Calculated properties

Task: estimate the r2SCAN+rVV10 result for ZrRuH3 (Pm-3m).
Answer: calculated Eg 0.00 eV

Q: What does HSE06 hybrid DFT give for V2Ti3Cr3Li4O16 (Cm)?
A: The calculated Eg is 2.03 eV.

Q: What does HSE06 hybrid DFT give for trigonal BiPO4?
A: The calculated Eg is 5.78 eV.
In the lab, BiPO4 (phase not stated) shows an optical gap of 4.2 eV (Tauc-type extrapolation, hydrothermal powder, UV-Vis diffuse reflectance).

Task: estimate the DD-r2SCANH with spin-orbit coupling result for wurtzite-stannite CdCu2GeS4 (Pmn2_1).
Answer: calculated Eg 1.67 eV
Experimentally, it has a band gap of 2.05 eV (orthorhombic).